r2SCAN run on Li₂CdSiS₂Se₂ [Cc, No. 9], biaxially strained by -1.5% in the (001) plane finished: longest distance from Li to its first shell of neighbours = 2.520 Å, strain normal to the (001) plane = 0.980 %